| compound | space group | case | theory | remark | theoretical bandgap energy [eV] | experimental value |
|---|---|---|---|---|---|---|
| SiSbSe3 | R-3 | sheet, 1 layer | PBEsol+D3 | - | 1.09 | - |
| Al2MoO6 | P42/mnm | (001) surface, 12.9 Å film | PBEsol | - | 1.24 | - |
| SnLiS₂(101̄0) | R3̄m | thickness t = 4.3 Å | HSE06 | doubtful: a label or description may not fit the structure that was computed | 1.68 | - |
| GaRhCaSr(112̄0) | R3m | thickness t = 8.5 Å | PBEsol | - | 0.00 | - |
| CsBH₄ (cesium borohydride) | F4̄3m | (001) surface, thickness t = 14.4 Å | HISS | - | 7.25 | - |
| Rb2PdF3Br | Amm2 | (110) surface, 9.0 Å film | HISS | doubtful: the cells may differ in a second way, such as a distortion that only some of them made, so their differences needn't come from the stated change | 4.00 | - |
| Fe2Ir4Pt3 | C2/m | - | PBEsol | not the ground state | 0.00 | - |
| IrP2 | P21/c | (010) surface, 8.7 Å film | HISS | - | 0.00 | bulk IrP2 (P21/c): optical gap 1.1 eV (298 K) |
| La2WMoC3 | Cm | - | HSE06 | - | 0.00 | - |
| PtNa₂Se₂ | Cmc2₁ | - | HISS | - | 2.28 | - |
| MgS (magnesium sulfide) | Cmc2₁ | - | DD-RSH-CAM | - | 5.39 | - |
| Ba2Li2HfS5 | C2/m | - | mBEEF | - | 1.57 | - |